First-principles data

We ran r²SCAN + one-dimensional multiphonon theory with HSE06 coupling on the C-C pair (C_i–C_i) in 4H-SiC (net spin 0 μB at charge +2 and 1 μB at charge +1) (remark: such values missed their lab check badly, and real capture can be far faster) and found that its hole capture cross-section σ_p at 300 K via direct multiphonon emission, defect charge q = +1 before capture is 1.5e-19 cm².
When Os on the Ga site (OsGa) in GaP (net spin 1 μB at charge 0 and 2 μB at charge -1) is calculated with r²SCAN + one-dimensional multiphonon theory with HSE06 coupling (remark: the spin is unsure; from an extrapolated curve; other routes probably dominate; such values missed their lab check badly, and real capture can be far faster), the electron-capture cross section of the 0 charge state at 300 K, direct multiphonon process is 8.7e-19 cm².
We ran HISS + one-dimensional multiphonon theory with HSE06 coupling on Zn on Zr's site in monoclinic ZrO2 [P21/c] (net spin 1 μB at charge -1 and 0 μB at charge -2) (remark: one charge is never the lowest (negative U); the host also self-traps holes; from an extrapolated curve; other routes probably dominate; such values missed their lab check badly, and real capture can be far faster) and found that its hole capture cross-section σ_p at 300 K via direct multiphonon emission, defect charge q = -2 before capture is 1.1e-14 cm².
We ran HSE06 + one-dimensional multiphonon theory on P on the O site (PO) in β-Ga2O3 [C2/m] (on the O site with 3 Ga neighbours at a mean 1.87 Å, net spin 1 μB at charge +2 and 0 μB at charge +1, in a metastable form at charge +2) (remark: one charge is never the lowest (negative U); the host also self-traps holes; from an extrapolated curve; the repulsion is overstated; such values missed their lab check badly, and real capture can be far faster) and found that its hole capture cross-section σ_p at 300 K via direct multiphonon emission, defect charge q = +1 before capture is 1.8e-20 cm², its hole capture cross-section σ_p at 150 K via direct multiphonon emission, defect charge q = +1 before capture is 6.6e-22 cm², its hole capture cross-section σ_p at 450 K via direct multiphonon emission, defect charge q = +1 before capture is 7.9e-20 cm², its hole capture coefficient C_p at 300 K by direct multiphonon capture, initial charge state +1 is 1.1e-13 cm³/s and its activation energy of the hole capture cross section near 300 K for charge state +1 is 0.10 eV.
We ran DD-r²SCAN + one-dimensional multiphonon theory with HSE06 coupling on In on the Hf site (InHf) in polar orthorhombic HfO2 [Pca2_1] (net spin 1 μB at charge -2 and 0 μB at charge -3) (remark: one charge is never the lowest (negative U); the same atoms are lower as another defect; such values missed their lab check badly, and real capture can be far faster) and found that its electron-capture cross section of the -2 charge state at 300 K, direct multiphonon process is 1.7e-18 cm².
When In on Ga's site next to interstitial N in wurtzite GaN [P63mc] (net spin 2 μB at charge +1 and 1 μB at charge 0, in a metastable form at charge 0) is calculated with DD-r²SCAN + one-dimensional multiphonon theory with HSE06 coupling (remark: the pair isn't bound at some charges; such values missed their lab check badly, and real capture can be far faster), the hole capture cross-section σ_p at 300 K via direct multiphonon emission, defect charge q = 0 before capture is 3.7e-21 cm².
When Mg on Si's site next to Si on N's site in beta-Si3N4 [P63/m] (on the N site with 3 Si neighbours at a mean 1.73 Å, net spin 1 μB at charge 0 and 0 μB at charge -1, in a metastable form at charge -1) is calculated with DD-r²SCAN + one-dimensional multiphonon theory with HSE06 coupling (remark: such values missed their lab check badly, and real capture can be far faster), the electron-capture cross section of the 0 charge state at 300 K, direct multiphonon process is 8e-21 cm².
We ran r²SCAN + one-dimensional multiphonon theory with HSE06 coupling on an interstitial Ru atom (Ru_i) in Si (net spin 1 μB at charge +1 and 2 μB at charge 0) (remark: one charge would lose its carrier to a band; other routes probably dominate; such values missed their lab check badly, and real capture can be far faster) and found that its hole capture cross-section σ_p at 300 K via direct multiphonon emission, defect charge q = 0 before capture is 2.5e-19 cm².
When the Zn-H pair (Zn_Al–H_i) in α-Al2O3 (net spin 2 μB at charge +2 and 1 μB at charge +1) is calculated with DD-r²SCAN + one-dimensional multiphonon theory with HSE06 coupling (remark: it has rearranged away from the named sites; one vibration describes it poorly; the carrier changes its orbital on the way; from an extrapolated curve; such values missed their lab check badly, and real capture can be far faster), the hole capture cross-section σ_p at 300 K via direct multiphonon emission, defect charge q = +1 before capture is 3.7e-18 cm².
We ran r²SCAN + one-dimensional multiphonon theory with HSE06 coupling on Mg on the Ge site (MgGe) in hexagonal GeO2 (net spin 0 μB at charge 0 and 1 μB at charge -1, in a metastable form at charge -1) (remark: it has rearranged away from the named sites; one vibration describes it poorly; from an extrapolated curve; such values missed their lab check badly, and real capture can be far faster) and found that its electron-capture cross section of the 0 charge state at 300 K, direct multiphonon process is 3.7e-23 cm².
We ran HSE06 + one-dimensional multiphonon theory on an interstitial H atom (H_i) in hexagonal BN (net spin 1 μB at charge 0 and 0 μB at charge -1) (remark: one charge is never the lowest (negative U); the carrier moves to other atoms on the way, and a lower barrier may exist; other routes probably dominate; such values missed their lab check badly, and real capture can be far faster) and found that its hole capture cross-section σ_p at 300 K via direct multiphonon emission, defect charge q = -1 before capture is 1.9e-19 cm², its hole capture cross-section σ_p at 150 K via direct multiphonon emission, defect charge q = -1 before capture is 2.7e-19 cm², its hole capture cross-section σ_p at 450 K via direct multiphonon emission, defect charge q = -1 before capture is 2.2e-19 cm², its hole capture coefficient C_p at 300 K by direct multiphonon capture, initial charge state -1 is 1.4e-12 cm³/s and its activation energy of the hole capture cross section near 300 K for charge state -1 is 0.00 eV.
When a Ti-site vacancy (VTi) in rutile TiO2 [P4_2/mnm] (net spin 1 μB at charge -1 and 0 μB at charge -2, in a metastable form at charge -2) is calculated with HSE06 + one-dimensional multiphonon theory (remark: one charge is never the lowest (negative U); depends on the cell's size; other routes probably dominate; such values missed their lab check badly, and real capture can be far faster), the electron-capture cross section of the -1 charge state at 300 K, direct multiphonon process is 1.1e-16 cm², the electron-capture cross section of the -1 charge state at 150 K, direct multiphonon process is 1.6e-16 cm², the electron-capture cross section of the -1 charge state at 450 K, direct multiphonon process is 8.9e-17 cm², the C_n (300 K, direct multiphonon capture, defect charge q = -1 before capture) is 1.4e-09 cm³/s and the apparent activation energy for thermally activated electron capture, from σ_n(T) near 300 K, capture at charge -1 is -0.01 eV.